With DFT (r2SCAN), we obtain for CaAg₃Zn₂ [Cmmm, No. 65] an EPC constant λ of 0.478 and an electronic mean free path at room temperature of 9.850 nm. With DFT (r2SCAN), we obtain for BeZnS₂ [P3m1, No. 156] (-3% uniaxial strain parallel to [11̄00]) an atomic volume of 16.7 Å3/atom.